Calculated properties

- electron-impact fragmentation of free [AlH₃]2 into the AlH₃⁺ cation and the AlH₃⁻ anion: PBE0-D3(BJ)//ωB97X-D3(BJ) (remark: not checked against measurements) thermochemical reaction threshold ΔE(0 K) 11.27 eV
- gas-phase dissociative electron attachment e⁻ + ZnEt(SMe) → ZnEt⁻ + SMe: ωB97M-V//ωB97X-D3(BJ) (remark: not checked against measurements) thermochemical reaction threshold ΔE(0 K) 2.55 eV
- gas-phase ion-pair formation e⁻ + TeMe(vinyl) → Te(vinyl)⁻ + CH3⁺ + e⁻: r2SCAN-D4//ωB97X-D3(BJ) (remark: not checked against measurements) thermochemical reaction threshold ΔE(0 K) 10.29 eV
- gas-phase dissociative electron attachment e⁻ + Co(MeCp)(CO)2 → Co(MeCp)(CO)⁻ + CO: B2GP-PLYP-D3(BJ)//ωB97X-D3(BJ) (remark: not checked against measurements; the double hybrid and the other functionals disagree) thermochemical reaction threshold ΔE(0 K) 2.34 eV